KPt3Ga4 (#123) | r2SCAN+rVV10 | D_calc: 9.94 g/cc | signed distance to the hull of all other phases (positive above): 67 meV per atom | E_coh per atom: 4.45 eV/atom | density of states at the Fermi level: 0.47 per eV per atom
Ba7Ca8Ni(O2)16 (#1) | PBE0 | D_calc: 4.32 g/cc | signed distance to the hull of all other phases (positive above): 96 meV per atom
Pt4Zn11Al (#111) | r²SCAN | D_calc: 11.33 g/cc | signed distance to the hull of all other phases (positive above): 16 meV per atom | E_coh per atom: 3.13 eV/atom | density of states at the Fermi level: 0.19 per eV per atom
Ga7As3O18 (#2) | r²SCAN | D_calc: 5.90 g/cc | signed distance to the hull of all other phases (positive above): 53 meV per atom | E_coh per atom: 4.60 eV/atom
MgIrGe (#62) | r²SCAN | D_calc: 9.81 g/cc | signed distance to the hull of all other phases (positive above): -45 meV per atom | E_coh per atom: 4.77 eV/atom | density of states at the Fermi level: 0.36 per eV per atom
Ho2Ac(OH)9 (P63/m) | r²SCAN | D_calc: 6.00 g/cc | signed distance to the hull of all other phases (positive above): 22 meV per atom
tellurium trioxide (#166) | r²SCAN | D_calc: 5.08 g/cc | signed distance to the hull of all other phases (positive above): 38 meV per atom | E_coh per atom: 3.60 eV/atom [experimental value: TeO3 (amorphous): density 5075 kg/m³, or 5.075 g/cm³]
tantalum (#10), spin-paired calculation | r²SCAN | D_calc: 16.54 g/cc | E_coh per atom: 7.90 eV/atom | density of states at the Fermi level: 1.136 per eV per atom [experimental value: Ta (Im-3m): density 16.6 g/cm³ (bulk), cohesive energy 8.089 eV per atom (0 K)]
TlSr11Te12O48 (#3) | r²SCAN | D_calc: 5.20 g/cc | signed distance to the hull of all other phases (positive above): 9 meV per atom | E_coh per atom: 4.45 eV/atom
CaRuSi (P4/nmm) | r²SCAN | D_calc: 4.68 g/cc | signed distance to the hull of all other phases (positive above): -66 meV per atom | E_coh per atom: 5.07 eV/atom | density of states at the Fermi level: 0.32 per eV per atom
In4(P2O7)3 (#5) | r²SCAN | D_calc: 3.84 g/cc | signed distance to the hull of all other phases (positive above): 28 meV per atom | E_coh per atom: 5.12 eV/atom
CaLa2O2 (I4/mmm) | PBEsol | D_calc: 3.95 g/cc | signed distance to the hull of all other phases (positive above): 148 meV per atom | density of states at the Fermi level: 0.69 per eV per atom
tantalum triselenide (#11) | r2SCAN+rVV10 | D_calc: 8.00 g/cc | signed distance to the hull of all other phases (positive above): 11 meV per atom | E_coh per atom: 4.86 eV/atom | density of states at the Fermi level: 0.15 per eV per atom
ReC12As3N12F32 (#1) | r²SCAN | D_calc: 2.67 g/cc | signed distance to the hull of all other phases (positive above): 107 meV per atom | E_coh per atom: 4.55 eV/atom
BaZnSiO4 (P63) | r²SCAN | D_calc: 4.70 g/cc | signed distance to the hull of all other phases (positive above): 10 meV per atom | E_coh per atom: 5.59 eV/atom
SrMgSi4O10 (P4/ncc) | r²SCAN | D_calc: 2.95 g/cc | signed distance to the hull of all other phases (positive above): 41 meV per atom | E_coh per atom: 6.24 eV/atom
HgCd3O4 (Cmmm) | r²SCAN | D_calc: 9.23 g/cc | signed distance to the hull of all other phases (positive above): 57 meV per atom | E_coh per atom: 2.88 eV/atom
Rb2CaSnO4 (#57) | r2SCAN+rVV10 | D_calc: 5.21 g/cc | signed distance to the hull of all other phases (positive above): 8 meV per atom | E_coh per atom: 4.50 eV/atom
CaMg2Mn2(CN2)5 (#2) | r2SCAN+rVV10 | D_calc: 2.87 g/cc | signed distance to the hull of all other phases (positive above): 16 meV per atom | E_coh per atom: 5.61 eV/atom
TiReCo2 (#225) | r²SCAN | D_calc: 11.14 g/cc | signed distance to the hull of all other phases (positive above): 90 meV per atom | E_coh per atom: 5.53 eV/atom | density of states at the Fermi level: 0.45 per eV per atom
aluminum tantalate (#13) | r²SCAN | D_calc: 7.50 g/cc | signed distance to the hull of all other phases (positive above): 9 meV per atom | E_coh per atom: 7.02 eV/atom [experimental value: AlTaO4 (alumotantite, Pbcn): density 7.47 g/cm³]
Ba3Ta6Si4O26 (#189) | r²SCAN | D_calc: 6.15 g/cc | signed distance to the hull of all other phases (positive above): -29 meV per atom | E_coh per atom: 6.98 eV/atom
CuNb8Si2S16F6 (#156) | vdW-DF3-opt2 | D_calc: 4.00 g/cc | signed distance to the hull of all other phases (positive above): 45 meV per atom | density of states at the Fermi level: 0.40 per eV per atom
Li3CdAsSe (#166) | r2SCAN+rVV10 | D_calc: 4.13 g/cc | signed distance to the hull of all other phases (positive above): 27 meV per atom | E_coh per atom: 2.96 eV/atom
K4La10Te11 (P-3m1), no spin | r2SCAN+rVV10 | D_calc: 5.00 g/cc | E_coh per atom: 4.54 eV/atom | density of states at the Fermi level: 0.60 per eV per atom
BaAl4O7 (#31) | r²SCAN | D_calc: 3.66 g/cc | signed distance to the hull of all other phases (positive above): 38 meV per atom | E_coh per atom: 6.31 eV/atom
TaRhTe2 (#53) | rev-vdW-DF2 | D_calc: 9.43 g/cc | signed distance to the hull of all other phases (positive above): 86 meV per atom | density of states at the Fermi level: 0.63 per eV per atom
CsLa2SbTe2 (P-3m1) | r2SCAN+rVV10 | D_calc: 5.44 g/cc | signed distance to the hull of all other phases (positive above): 6 meV per atom | E_coh per atom: 4.51 eV/atom
orthorhombic germanium monosulfide (#62) | rev-vdW-DF2 | D_calc: 4.16 g/cc | signed distance to the hull of all other phases (positive above): 30 meV per atom [experimental value: density 4.2 g/cm³ (orthorhombic, B16 type)]
Ba4Lu2ScHO7I2 (#107) | r²SCAN | D_calc: 6.27 g/cc | signed distance to the hull of all other phases (positive above): 54 meV per atom | E_coh per atom: 5.65 eV/atom
ordered In0.8Ga0.2Te (#8) | r2SCAN+rVV10 | D_calc: 5.58 g/cc | signed distance to the hull of all other phases (positive above): 8 meV per atom | E_coh per atom: 3.04 eV/atom
CoMnN2 (I-42d) | r²SCAN | D_calc: 5.74 g/cc | signed distance to the hull of all other phases (positive above): 52 meV per atom | E_coh per atom: 4.63 eV/atom | density of states at the Fermi level: 0.27 per eV per atom